## Fe4PdPt (F-43m)
MACE-MPA-0 (machine-learned potential) results
vL (polycrystal): 4.992 km s⁻¹
S-wave velocity of the polycrystalline material: 2.688 km s⁻¹
Debye temperature ΘD from the average sound velocity: 378.9 K

## L12 Ni3Sn (Pm-3m)
PET-OMat-S (machine-learned potential) results
vL (polycrystal): 5.256 km s⁻¹
S-wave velocity of the polycrystalline material: 2.805 km s⁻¹
Debye temperature ΘD from the average sound velocity: 397.7 K

## Ga2AlAs2P (Imm2)
DFT-PBEsol results
vL (polycrystal): 5.536 km s⁻¹
S-wave velocity of the polycrystalline material: 3.181 km s⁻¹
Debye temperature ΘD from the average sound velocity: 376.0 K

## C4Cr3Nb (Pm-3m)
DFT-PBEsol results
vL (polycrystal): 7.953 km s⁻¹
S-wave velocity of the polycrystalline material: 4.548 km s⁻¹
Debye temperature ΘD from the average sound velocity: 719.4 K

## ordered Cs0.75Rb0.25I (Im-3m)
PET-MAD-S 1.6 (machine-learned potential) results
vL (polycrystal): 2.296 km s⁻¹
S-wave velocity of the polycrystalline material: 1.360 km s⁻¹
Debye temperature ΘD from the average sound velocity: 123.9 K

## Ag3PS4 (P-43m)
DFT-PBEsol results
vL (polycrystal): 4.219 km s⁻¹
S-wave velocity of the polycrystalline material: 1.746 km s⁻¹
Debye temperature ΘD from the average sound velocity: 213.4 K

## L12 trinickel aluminide
MACE-MPA-0 (machine-learned potential) results
vL (polycrystal): 5.910 km s⁻¹
S-wave velocity of the polycrystalline material: 3.174 km s⁻¹
Debye temperature ΘD from the average sound velocity: 470.4 K
lab value: Debye temperature = 467 K (Cu3Au type, calorimetric, from fit at 10 to 15 K)

## Be4FeGe (F-43m)
MACE-MPA-0 (machine-learned potential) results
vL (polycrystal): 7.996 km s⁻¹
S-wave velocity of the polycrystalline material: 4.387 km s⁻¹
Debye temperature ΘD from the average sound velocity: 704.4 K

## AlSc3 (Pm-3m)
SevenNet-0 (machine-learned potential) results
vL (polycrystal): 5.208 km s⁻¹
S-wave velocity of the polycrystalline material: 2.216 km s⁻¹
Debye temperature ΘD from the average sound velocity: 267.5 K

## AgSbSr2 (Fm-3m)
DFT-PBEsol results
vL (polycrystal): 3.573 km s⁻¹
S-wave velocity of the polycrystalline material: 2.111 km s⁻¹
Debye temperature ΘD from the average sound velocity: 224.5 K

## Ga12Nb (Im-3)
PET-OMat-S (machine-learned potential) results
vL (polycrystal): 3.590 km s⁻¹
S-wave velocity of the polycrystalline material: 1.575 km s⁻¹
Debye temperature ΘD from the average sound velocity: 202.1 K

## Co (Fm-3m)
MEAM (force field) results
vL (polycrystal): 5.946 km s⁻¹
S-wave velocity of the polycrystalline material: 3.162 km s⁻¹
Debye temperature ΘD from the average sound velocity: 472.2 K
lab value: Debye temperature = 410 K (cubic); Co (P63/mmc): longitudinal speed of sound = 5.73 km/s (298 K), transverse speed of sound = 3000 m/s

## RuRhP (F-43m)
PET-OMat-S (machine-learned potential) results
vL (polycrystal): 6.081 km s⁻¹
S-wave velocity of the polycrystalline material: 2.833 km s⁻¹
Debye temperature ΘD from the average sound velocity: 391.8 K

## ordered Ta0.5Nb0.5Co2 (F-43m)
MACE-MPA-0 (machine-learned potential) results
vL (polycrystal): 5.574 km s⁻¹
S-wave velocity of the polycrystalline material: 2.643 km s⁻¹
Debye temperature ΘD from the average sound velocity: 378.7 K

## AuHfNi4 (F-43m)
PET-OMat-S (machine-learned potential) results
vL (polycrystal): 4.898 km s⁻¹
S-wave velocity of the polycrystalline material: 2.627 km s⁻¹
Debye temperature ΘD from the average sound velocity: 370.5 K

## FeIr3Ni2 (Cmmm), at the lattice parameters of FeCo3Ni2
DFT-PBEsol results
vL (polycrystal): 7.058 km s⁻¹
S-wave velocity of the polycrystalline material: 3.704 km s⁻¹
Debye temperature ΘD from the average sound velocity: 562.7 K

## ordered Mg0.25Zn0.75Te (P-43m)
PET-MAD-S 1.6+D3(BJ) (machine-learned potential) results
vL (polycrystal): 3.729 km s⁻¹
S-wave velocity of the polycrystalline material: 1.966 km s⁻¹
Debye temperature ΘD from the average sound velocity: 212.6 K

## Ba3GeO (Pm-3m)
SevenNet-0 (machine-learned potential) results
vL (polycrystal): 3.406 km s⁻¹
S-wave velocity of the polycrystalline material: 1.797 km s⁻¹
Debye temperature ΘD from the average sound velocity: 186.9 K

## NbPt3 (Pm-3m)
PET-OMat-S (machine-learned potential) results
vL (polycrystal): 4.477 km s⁻¹
S-wave velocity of the polycrystalline material: 2.122 km s⁻¹
Debye temperature ΘD from the average sound velocity: 282.0 K

## InNbRu2 (Fm-3m)
PET-OMat-S (machine-learned potential) results
vL (polycrystal): 5.648 km s⁻¹
S-wave velocity of the polycrystalline material: 3.025 km s⁻¹
Debye temperature ΘD from the average sound velocity: 396.7 K

## K2LiCrH6 (P-3m1)
DFT-PBEsol results
vL (polycrystal): 4.174 km s⁻¹
S-wave velocity of the polycrystalline material: 2.388 km s⁻¹
Debye temperature ΘD from the average sound velocity: 330.3 K

## Sc3FeIn (Pm-3m)
PET-OMat-S (machine-learned potential) results
vL (polycrystal): 4.587 km s⁻¹
S-wave velocity of the polycrystalline material: 2.269 km s⁻¹
Debye temperature ΘD from the average sound velocity: 268.9 K

## CrNiSn (F-43m)
PET-OMat-S (machine-learned potential) results
remark: not the ground state
vL (polycrystal): 3.965 km s⁻¹
S-wave velocity of the polycrystalline material: 2.065 km s⁻¹
Debye temperature ΘD from the average sound velocity: 267.7 K

## Bi2Lu6O (Fm-3m)
MACE-MPA-0 (machine-learned potential) results
vL (polycrystal): 2.151 km s⁻¹
S-wave velocity of the polycrystalline material: 0.859 km s⁻¹
Debye temperature ΘD from the average sound velocity: 101.2 K

## Ba2FeO6Ru (Fm-3m)
PET-OMat-S (machine-learned potential) results
vL (polycrystal): 6.144 km s⁻¹
S-wave velocity of the polycrystalline material: 3.466 km s⁻¹
Debye temperature ΘD from the average sound velocity: 485.0 K

## Ir7Ni (Fm-3m)
SevenNet-0 (machine-learned potential) results
vL (polycrystal): 4.608 km s⁻¹
S-wave velocity of the polycrystalline material: 1.924 km s⁻¹
Debye temperature ΘD from the average sound velocity: 267.1 K

## RuCo5 (Cmmm)
DFT-PBEsol results
vL (polycrystal): 6.159 km s⁻¹
S-wave velocity of the polycrystalline material: 3.574 km s⁻¹
Debye temperature ΘD from the average sound velocity: 534.7 K

## Cu7In (Fm-3m)
PET-OMAD-S (machine-learned potential) results
vL (polycrystal): 4.576 km s⁻¹
S-wave velocity of the polycrystalline material: 2.257 km s⁻¹
Debye temperature ΘD from the average sound velocity: 324.5 K

## Cu3Li (Pm-3m)
SevenNet-0 (machine-learned potential) results
vL (polycrystal): 5.114 km s⁻¹
S-wave velocity of the polycrystalline material: 2.478 km s⁻¹
Debye temperature ΘD from the average sound velocity: 363.4 K

## Hf4Se (Pm-3m)
MACE-MPA-0 (machine-learned potential) results
vL (polycrystal): 3.964 km s⁻¹
S-wave velocity of the polycrystalline material: 1.897 km s⁻¹
Debye temperature ΘD from the average sound velocity: 221.9 K

## Li9NSe3 (Pm-3m)
MACE-MPA-0+D3(BJ) (machine-learned potential) results
vL (polycrystal): 6.012 km s⁻¹
S-wave velocity of the polycrystalline material: 3.706 km s⁻¹
Debye temperature ΘD from the average sound velocity: 516.3 K

## Co2GaGe (Fm-3m)
PET-OMat-S (machine-learned potential) results
vL (polycrystal): 4.974 km s⁻¹
S-wave velocity of the polycrystalline material: 2.307 km s⁻¹
Debye temperature ΘD from the average sound velocity: 335.9 K